First-principles data

Within harmonic transition-state theory on r2SCAN+rVV10//rev-vdW-DF2, the reaction SiH<sub>4</sub>* + Cl* → SiH<sub>3</sub>* + HCl* on Ni/Si-terminated NiSi(111) precovered with 6.9 Cl per nm² (surface cell area 1.16 nm²) (remark: the same calculation in rev-vdW-DF2 missed its lab check on clean surfaces' barriers; the layer rearranges into a higher form than its reference, and a lower one may exist; the surface itself rearranges; DFT didn't follow the whole path) is found to have a log10 of the forward reaction rate per site in s⁻¹ at unit coverages and 200 °C of -2.7, a log10 of the forward reaction rate per site in s⁻¹ at unit coverages and 300 °C of -0.2 and a log10 of the forward reaction rate per site in s⁻¹ at unit coverages and 400 °C of 1.7.
Within harmonic transition-state theory on rev-vdW-DF2, the reaction HCOOH* → HCO* + OH* on Ru(10-15) precovered with 1.2 dmbd per nm² (1.69 nm² cell, dmbd: 2,3-dimethylbutadiene) (remark: this method missed its lab check on clean surfaces' barriers; an adsorbed state may be short-lived) is found to have a log10(k<sub>1</sub>/s⁻¹), forward step, T = 200 °C of 9.3, a log10(k<sub>1</sub>/s⁻¹), forward step, T = 300 °C of 10.0 and a log10(k<sub>1</sub>/s⁻¹), forward step, T = 400 °C of 10.5.
Within harmonic transition-state theory on optB88-vdW//rev-vdW-DF2, the reaction Mo(CH2CHCHCH2)3* → Mo(CH2CHCHCH2)2(CH2CHCHCH)* + H* on Mo(110) precovered with 11.4 H per nm² (1.75 nm² cell) (remark: the same calculation in rev-vdW-DF2 missed its lab check on clean surfaces' barriers; the barrier may be far too high, as the path may not begin at the reactant's lowest pose; may be too fast, as any rise to the separated fragments isn't counted) is found to have a log10(k<sub>1</sub>/s⁻¹), forward step, T = 200 °C of 2.8, a log10(k<sub>1</sub>/s⁻¹), forward step, T = 300 °C of 4.6, a log10(k<sub>1</sub>/s⁻¹), forward step, T = 400 °C of 5.9 and a base-10 logarithm of the reaction probability per incident gas molecule at 300 °C, if not blocked by the layer of 0.0.
Within harmonic transition-state theory on RPBE//rev-vdW-DF2, the reaction SiHCl<sub>3</sub>* → SiCl<sub>3</sub>* + H* on Si-terminated CoSi<sub>2</sub>(111) precovered with 3.4 (EtCp) per nm² (surface cell area 1.49 nm²) (remark: the layer has a lower arrangement that the search missed; the barrier may be too high, as the path starts above the reactants' lowest state; the layer rearranges into a higher form than its reference, and a lower one may exist; the barrier may be too low, as DFT didn't follow the whole path; may be too fast, as any rise to the separated fragments isn't counted; the reactant is unbound in this method, so this means little) is found to have a log10(k<sub>1</sub>/s⁻¹), forward step, T = 200 °C of -18.7, a log10(k<sub>1</sub>/s⁻¹), forward step, T = 300 °C of -13.3 and a log10(k<sub>1</sub>/s⁻¹), forward step, T = 400 °C of -9.5.
HCHO(a) → CH<sub>2</sub>(a) + O(a) on Rh(111) precovered with 1.3 hexafluoroacetylacetonato ligands/nm² (1.57 nm² cell, hfac: hexafluoroacetylacetonate) was studied in harmonic transition-state theory on rev-vdW-DF2 (remark: this method missed its lab check on clean surfaces' barriers), where its log10(k<sub>1</sub>/s⁻¹), forward step, T = 200 °C equals 2.1, its log10(k<sub>1</sub>/s⁻¹), forward step, T = 300 °C equals 4.1, its log10(k<sub>1</sub>/s⁻¹), forward step, T = 400 °C equals 5.5 and its 300 °C reverse rate constant per site at unit coverages, log10(k/s⁻¹) equals 1.2.
the reaction Ir(cod)* → Ir(cyclo[CCH2CH2CHCHCH2CH2CH])* + H* on Ir(100) (cod: 1,5-cyclooctadiene) was studied in harmonic transition-state theory on r2SCAN+rVV10//rev-vdW-DF2 (remark: the same calculation in rev-vdW-DF2 missed its lab check on barriers), where its log10(k<sub>1</sub>/s⁻¹), forward step, T = 200 °C equals 9.3, its log10(k<sub>1</sub>/s⁻¹), forward step, T = 300 °C equals 9.9, its log10(k<sub>1</sub>/s⁻¹), forward step, T = 400 °C equals 10.3 and its 300 °C reverse rate constant per site at unit coverages, log10(k/s⁻¹) equals 5.0.
Within harmonic transition-state theory on rev-vdW-DF2, the reaction Al(C2H5)2(Cp)* → Al(C2H5)(Cp)* + C2H5* on Al/Cu-terminated θ-CuAl2(101) (remark: this method missed its lab check on barriers) is found to have a log10(k<sub>1</sub>/s⁻¹), forward step, T = 200 °C of 7.1, a log10(k<sub>1</sub>/s⁻¹), forward step, T = 300 °C of 7.9, a log10(k<sub>1</sub>/s⁻¹), forward step, T = 400 °C of 8.5, a 300 °C reverse rate constant per site at unit coverages, log10(k/s⁻¹) of 6.4 and a log10 of the reactive sticking probability at 300 °C of 0.0.
the surface reaction AlH(CH<sub>3</sub>)<sub>2</sub>* → Al(CH<sub>3</sub>)<sub>2</sub>* + H* on NiAl (110), Al/Ni-terminated, carrying 2.4 Cp per nm² beforehand (surface cell area 1.64 nm²) was studied in harmonic transition-state theory on r2SCAN+rVV10//rev-vdW-DF2 (remark: the same calculation in rev-vdW-DF2 missed its lab check on clean surfaces' barriers; the layer rearranges into a higher form than its reference, and a lower one may exist; the search may have missed a lower arrangement of the layer), where its log10(k<sub>1</sub>/s⁻¹), forward step, T = 200 °C equals 12.3, its log10(k<sub>1</sub>/s⁻¹), forward step, T = 300 °C equals 12.5, its log10(k<sub>1</sub>/s⁻¹), forward step, T = 400 °C equals 12.6 and its 300 °C reverse rate constant per site at unit coverages, log10(k/s⁻¹) equals 11.6.